First-principles data

compound & symmetry & functional & result \\
\hline
CaCu$_{9}$Ge$_{4}$ & I4/mcm & DFT (r2SCAN) & ⟨V$_{Bader}$⟩(Ca) 14.3 Å³; ⟨V$_{Bader}$⟩(Cu) 12.8 Å³; ⟨V$_{Bader}$⟩(Ge) 17.0 Å³ \\
Cs2SnF6 & P-3m1 & DFT (r2SCAN) & ⟨V$_{Bader}$⟩(Cs) 33.6 Å³; ⟨V$_{Bader}$⟩(Sn) 9.3 Å³; ⟨V$_{Bader}$⟩(F) 16.1 Å³ \\
NbRh$_{2}$Pt$_{6}$ & C2/m & DFT (r2SCAN) & ⟨V$_{Bader}$⟩(Nb) 11.4 Å³; ⟨V$_{Bader}$⟩(Rh) 14.1 Å³; ⟨V$_{Bader}$⟩(Pt) 16.1 Å³ \\
Ag$_{2}$NiV$_{2}$Te$_{6}$ & P$\bar{1}$ & r2SCAN+rVV10 & ⟨V$_{Bader}$⟩(Ag) 25.4 Å³; ⟨V$_{Bader}$⟩(Ni) 12.3 Å³; ⟨V$_{Bader}$⟩(V) 12.0 Å³; ⟨V$_{Bader}$⟩(Te) 33.8 Å³ \\
CsCuAlF6 & Imma & r2SCAN+U & ⟨V$_{Bader}$⟩(Cs) 35.3 Å³; ⟨V$_{Bader}$⟩(Cu) 8.7 Å³; ⟨V$_{Bader}$⟩(Al) 3.0 Å³; ⟨V$_{Bader}$⟩(F) 13.7 Å³ \\
La4InTe2Se & P2/m & r2SCAN+rVV10 & ⟨V$_{Bader}$⟩(La) 25.0 Å³; ⟨V$_{Bader}$⟩(In) 42.2 Å³; ⟨V$_{Bader}$⟩(Te) 42.6 Å³; ⟨V$_{Bader}$⟩(Se) 35.3 Å³ \\
orthorhombic CsPbBr3 & Pnma & r2SCAN+rVV10 & ⟨V$_{Bader}$⟩(Cs) 40.2 Å³; ⟨V$_{Bader}$⟩(Pb) 24.7 Å³; ⟨V$_{Bader}$⟩(Br) 42.5 Å³ \\
Mg$_{4}$AgIn$_{7}$ & C2/m & DFT (r2SCAN) & ⟨V$_{Bader}$⟩(Mg) 8.3 Å³; ⟨V$_{Bader}$⟩(Ag) 25.1 Å³; ⟨V$_{Bader}$⟩(In) 30.9 Å³ \\
Mg$_{5}$HfIr$_{6}$ & Cmmm & DFT (r2SCAN) & ⟨V$_{Bader}$⟩(Mg) 4.8 Å³; ⟨V$_{Bader}$⟩(Hf) 11.5 Å³; ⟨V$_{Bader}$⟩(Ir) 24.4 Å³ \\
CaPtZn$_{11}$ & C2/m & DFT (r2SCAN) & ⟨V$_{Bader}$⟩(Ca) 13.6 Å³; ⟨V$_{Bader}$⟩(Pt) 21.7 Å³; ⟨V$_{Bader}$⟩(Zn) 15.1 Å³ \\
monoclinic copper(II) fluoride & - & DFT (r2SCAN) & ⟨V$_{Bader}$⟩(Cu) 9.3 Å³; ⟨V$_{Bader}$⟩(F) 12.6 Å³ \\
Ca$_{2}$Ni$_{2}$In & Immm & DFT (r2SCAN) & ⟨V$_{Bader}$⟩(Ca) 14.6 Å³; ⟨V$_{Bader}$⟩(Ni) 22.9 Å³; ⟨V$_{Bader}$⟩(In) 29.0 Å³ \\